Calculated properties

* EuNpO3 (Pnma, No. 62): r2SCAN+U computed bandgap energy 0.25 eV